- Ga$_{3}$AsS$_{3}$ in P222$_{1}$, #17: r2SCAN+rVV10 rigidity modulus 33 GPa, elastic modulus (E) 82 GPa
- Ba4Nd2Cu5TaO14 in P4/mbm: r2SCAN rigidity modulus 58 GPa, elastic modulus (E) 149 GPa
- La$_{2}$ThTe$_{3}$ in Immm, #71: r2SCAN formation energy per atom -1.60 eV/atom
- CdIn$_{4}$As$_{4}$Te in I$\bar{4}$, #82: a fit to the RPA's screening (on r2SCAN's bands) inverse screening length μ 1.14 Å⁻¹